With PBEsol, we obtain for the (11-20) surface of IrCo3Ni2 in P3m1 (3.8 Å film) a near-Fermi-level density of states (DOS, window half-width ≈ 0.2 eV) of 1.503 states/eV per atom, a spin polarisation of the electronic states near the Fermi level of -51.99 % and a largest single-site spin moment (m$_{max}$) of 1.973 μB.